Calculated properties

IrTeI (P4_2/mmc) / r²SCAN+rVV10 / density 8.63 g/cm³ / energy above competing phases 72 meV/atom / cohesive energy 4.04 eV/atom / states at Fermi level 0.08 per eV per atom
AgInS2 (P3m1) / r²SCAN+rVV10 / density 5.58 g/cm³ / energy above competing phases 7 meV/atom / cohesive energy 3.54 eV/atom; vs expt.: AgInS2 (chalcopyrite, I-42d): density = 5 g/cm³ (low-temperature form)
CaSn2F6 (P4_2/m) / PBE / density 2.56 g/cm³ / cohesive energy 4.46 eV/atom
Co7Mn2Se8 (R3m) / r2SCAN / density 5.66 g/cm³ / cohesive energy 3.85 eV/atom / states at Fermi level 0.235 per eV per atom
SmBi3 (Im-3m) / r²SCAN+rVV10 / density 9.34 g/cm³ / energy above competing phases 228 meV/atom / states at Fermi level 0.45 per eV per atom
K2Ru3BeP4 (C222) / r²SCAN+rVV10 / density 4.39 g/cm³ / energy above competing phases 89 meV/atom / cohesive energy 4.57 eV/atom / states at Fermi level 0.43 per eV per atom
Fe2CrBr6 (Pnnm) / r²SCAN+U+rVV10 / density 4.68 g/cm³ / energy above competing phases 51 meV/atom
Lu3ZnN (Pm-3m) / r2SCAN / density 10.25 g/cm³ / cohesive energy 4.80 eV/atom / states at Fermi level 0.29 per eV per atom
AgCuS (P21/m) / r2SCAN / density 6.77 g/cm³ / energy above competing phases 98 meV/atom / cohesive energy 3.33 eV/atom / states at Fermi level 0.35 per eV per atom; vs expt.: AgCuS (stromeyerite, Cmcm): density = 6.194 g/cm³ (X-ray density)
YRhGa (Pnma) / PBE / density 7.55 g/cm³ / cohesive energy 5.06 eV/atom / states at Fermi level 0.62 per eV per atom
OsBe2 (P-62m) / r2SCAN / density 10.63 g/cm³ / cohesive energy 5.14 eV/atom / states at Fermi level 0.346 per eV per atom
Sc2Al (I4/mmm), without spin polarization / r2SCAN / density 3.05 g/cm³ / cohesive energy 4.20 eV/atom / states at Fermi level 0.952 per eV per atom
BaGe2 (P-3m1) / r2SCAN / density 5.60 g/cm³ / energy above competing phases 26 meV/atom / cohesive energy 3.87 eV/atom / states at Fermi level 0.10 per eV per atom; vs expt.: BaGe2 (orthorhombic BaSi2 type, Pnma): density = 5.14 g/cm³
TlLuTe2 (R-3m) / r2SCAN / density 7.79 g/cm³ / energy above competing phases -54 meV/atom / cohesive energy 3.91 eV/atom; vs expt.: density = 7.73 g/cm³ (α-NaFeO2 type, X-ray density)
Cs2K2AuSb (P-6m2) / r²SCAN+rVV10 / density 4.62 g/cm³ / energy above competing phases 55 meV/atom / cohesive energy 2.12 eV/atom
ScMoF6 (R-3) / r²SCAN+U / density 3.54 g/cm³ / energy above competing phases 0 meV/atom
Be5SiAs2 (I-4m2) / r2SCAN / density 3.34 g/cm³ / energy above competing phases 148 meV/atom / cohesive energy 3.68 eV/atom / states at Fermi level 0.01 per eV per atom
Ba4Ru3O10 (Cmce) / r2SCAN / density 6.69 g/cm³ / energy above competing phases -15 meV/atom / cohesive energy 5.43 eV/atom
OsNCl3 (P4_2nm) / rev-vdW-DF2 / density 4.77 g/cm³ / energy above competing phases 132 meV/atom
Ca3Mg5Si4O16 (Pm) / r2SCAN / density 3.09 g/cm³ / energy above competing phases 12 meV/atom / cohesive energy 5.99 eV/atom
Fr2LiOs(CN)6 (Fm-3m) / r²SCAN+rVV10 / density 4.37 g/cm³ / energy above competing phases 93 meV/atom
HfSe2S3 (Cmcm) / r²SCAN+rVV10 / density 4.97 g/cm³ / energy above competing phases 99 meV/atom / cohesive energy 4.38 eV/atom
Y2CuTiO6 (P2_1/m) / r²SCAN+U / density 5.08 g/cm³
scheelite-type NaIO4 / r²SCAN+rVV10 / density 4.38 g/cm³ / cohesive energy 3.08 eV/atom; vs expt.: density = 4.174 g/cm³ (H0_4, tetragonal)